Computed values

| formula | symmetry | system | functional | remark | result |
|---|---|---|---|---|---|
| K₂BrI | P4/mmm, tetragonal | substitutional Se on the I site, substituted fraction x = 1/8 | PBE | - | net magnetic moment of the simulation cell (spin only) 1 μ_B; maximum site-projected spin moment 0.419 μ_B |
| GeSi₂N₄ | Pm, monoclinic | substitutional S on the N site (site 6 of 8), substituted fraction x = 1/16 | PBE | - | net magnetic moment of the simulation cell (spin only) 1 μ_B; maximum site-projected spin moment 0.234 μ_B |
| In3AlO6 | R3 | neutral In vacancy (site 2 of 3), 40-atom cell | PBE | - | net magnetic moment of the simulation cell (spin only) 2.999 μ_B; maximum site-projected spin moment 0.426 μ_B |
| rutile-type SiO₂ | - | neutral interstitial F, biaxial ε∥ = +1.2% on (001), 24 atoms/cell | vdW-DF | - | net magnetic moment of the simulation cell (spin only) 1 μ_B; maximum site-projected spin moment 0.509 μ_B |
| ScGaAl₂N₄ | Pm, monoclinic | substitutional O on the N site (next to 3 Al and 1 Sc), biaxially strained by +3% in the (010) plane ({11-20} in parent hexagonal indices), 1 out of 16 replaced | PBEsol | doubtful | net magnetic moment of the simulation cell (spin only) 0.346 μ_B; maximum site-projected spin moment 0.029 μ_B |
| KBe₂BO₃F₂ | R32, rhombohedral | substitutional N on the O site, substituted fraction x = 1/12 | TPSS | - | net magnetic moment of the simulation cell (spin only) 1 μ_B; maximum site-projected spin moment 0.562 μ_B |
| ScIn2GaO6 | R3 | Pb substituting for Ga, 1 in 4 | PBEsol | doubtful | net magnetic moment of the simulation cell (spin only) 0.482 μ_B; maximum site-projected spin moment 0.114 μ_B |
| Si₃GeO₈ | Cmmm, orthorhombic | neutral vacancy on the Si sublattice (site 1 of 2), simulation box of 24 atoms | r²SCAN | - | net magnetic moment of the simulation cell (spin only) 3.969 μ_B; maximum site-projected spin moment 0.494 μ_B |
| Ba₂TiSnO₆ | Amm2, orthorhombic | neutral vacancy on the O sublattice (next to 1 Ti), simulation box of 30 atoms | PBE | doubtful: the moment doesn't fit the electron count, so bands are partly filled on this k-mesh | net magnetic moment of the simulation cell (spin only) 0.974 μ_B; maximum site-projected spin moment 0.392 μ_B |
| rhombohedral Al4C3 | R-3m | neutral C vacancy (6-fold site), under -1.5% of biaxial strain in the (0001) plane, 28-atom cell | BLYP | doubtful | net magnetic moment of the simulation cell (spin only) 0.062 μ_B |
| anatase-type SnO₂ | I4₁/amd, tetragonal | substitutional P on the O site, substituted fraction x = 1/20 | PBEsol | - | net magnetic moment of the simulation cell (spin only) 1 μ_B; maximum site-projected spin moment 0.444 μ_B |
| BP | - | neutral vacancy on the P sublattice in a sheet, simulation box of 32 atoms | LDA | - | net magnetic moment of the simulation cell (spin only) 0.995 μ_B; maximum site-projected spin moment 0.242 μ_B |
| β-Ge₃N₄ | - | substitutional Al on the Ge site, Al doping level: 16.7% | HSEsol | doubtful | net magnetic moment of the simulation cell (spin only) 0.998 μ_B; maximum site-projected spin moment 0.260 μ_B |
| Cs2NiO2 | I4/mmm | neutral Cs vacancy, 25-atom cell | PBEsol | doubtful | net magnetic moment of the simulation cell (spin only) 9 μ_B |
| TlInP₂S₇ | C2, monoclinic | substitutional Ge on the P site, substituted fraction x = 1/6 | LDA | doubtful: the moment doesn't fit the electron count, so bands are partly filled on this k-mesh | net magnetic moment of the simulation cell (spin only) 0.513 μ_B; maximum site-projected spin moment 0.190 μ_B |
| CoSb₃ | Im-3, cubic | substitutional Ni on the Co site, Ni doping level: 25% | HSEsol | doubtful | net magnetic moment of the simulation cell (spin only) 0.000 μ_B; maximum site-projected spin moment 0.021 μ_B |
| CdCl2 | P-4m2 | Cu substituting for Cd, 1 in 8 | PBE+D3(BJ) | - | net magnetic moment of the simulation cell (spin only) 1 μ_B; maximum site-projected spin moment 0.511 μ_B |
| HfZrSi₂O₈ | I-4m2, tetragonal | neutral vacancy on the Si sublattice (site 1 of 2), simulation box of 36 atoms | PBE | - | net magnetic moment of the simulation cell (spin only) 4 μ_B; maximum site-projected spin moment 0.693 μ_B |
| Li₈CeO₆ | R-3, rhombohedral | neutral vacancy on the Li sublattice (3-fold site), simulation box of 30 atoms | LDA | - | net magnetic moment of the simulation cell (spin only) 0.911 μ_B; maximum site-projected spin moment 0.072 μ_B |
| InB₅N₆ | Cm, monoclinic | substitutional C on the N site (site 4 of 4), C doping level: 16.7% | LDA | - | net magnetic moment of the simulation cell (spin only) 0.901 μ_B; maximum site-projected spin moment 0.499 μ_B |
| zincblende GaAs | - | substitutional Fe on the Ga site, substituted fraction x = 1/16 | r²SCAN | - | net magnetic moment of the simulation cell (spin only) 4.997 μ_B; maximum site-projected spin moment 3.579 μ_B |
| ZrSnSe₄ | P-3m1, trigonal | substitutional Ga on the Sn site, substituted fraction x = 1/4 | PBE0 | doubtful | net magnetic moment of the simulation cell (spin only) 0.499 μ_B; maximum site-projected spin moment 0.063 μ_B |
| InAl₄P₃As₂ | Cm, monoclinic | neutral vacancy on the P sublattice (next to 3 Al and 1 In), simulation box of 30 atoms | r²SCAN | doubtful | net magnetic moment of the simulation cell (spin only) 0.334 μ_B; maximum site-projected spin moment 0.034 μ_B |
| Sc₂Ge₂Te₅ | P-3m1, trigonal | substitutional Al on the Ge site, substituted fraction x = 1/8 | r²SCAN | doubtful: the moment doesn't fit the electron count, so bands are partly filled on this k-mesh | net magnetic moment of the simulation cell (spin only) 0.553 μ_B; maximum site-projected spin moment 0.123 μ_B |
| Ga₂TeSe | P3m1, trigonal | neutral Ga on the Te site (site 1 of 2), simulation box of 32 atoms | LDA | doubtful: the moment doesn't fit the electron count, so bands are partly filled on this k-mesh | net magnetic moment of the simulation cell (spin only) 0.622 μ_B; maximum site-projected spin moment 0.109 μ_B |
| Na₂TaNbO₆ | R3, rhombohedral | neutral native Ta interstitial, simulation box of 40 atoms | PBE | - | net magnetic moment of the simulation cell (spin only) 1 μ_B; maximum site-projected spin moment 0.389 μ_B |
| BaB6 | Pm-3m | Cs substituting for Ba, 1 in 4 | TPSS | doubtful | net magnetic moment of the simulation cell (spin only) 0.334 μ_B; maximum site-projected spin moment 0.006 μ_B |
| MgInAlO₄ | R3m, rhombohedral | neutral vacancy on the Al sublattice, simulation box of 28 atoms | r²SCAN | - | net magnetic moment of the simulation cell (spin only) 3 μ_B; maximum site-projected spin moment 0.658 μ_B |
| Al₂TeSe | P3m1, trigonal | substitutional Sb on the Te site (site 1 of 2), substituted fraction x = 1/8 | rev-vdW-DF2 | doubtful | net magnetic moment of the simulation cell (spin only) 0.293 μ_B; maximum site-projected spin moment 0.018 μ_B |
| spinel ZnGa₂O₄ | - | neutral vacancy on the Zn sublattice, simulation box of 28 atoms | PBE | - | net magnetic moment of the simulation cell (spin only) 2 μ_B; maximum site-projected spin moment 0.484 μ_B |
| 2H-WSe₂ | - | substitutional Cl on the Se site, doped at 1 in 16, biaxially strained by +4.5% in the (0001) plane | PBE+D3(BJ) | doubtful | net magnetic moment of the simulation cell (spin only) 0.001 μ_B; maximum site-projected spin moment 0.000 μ_B |
| Ga₄Se₃S | P3m1, trigonal | neutral Ga on the S site, biaxial ε∥ = -2.4% on (0001), 32 atoms/cell | PBE+D4 | doubtful: the moment doesn't fit the electron count, so bands are partly filled on this k-mesh | net magnetic moment of the simulation cell (spin only) 0.776 μ_B; maximum site-projected spin moment 0.260 μ_B |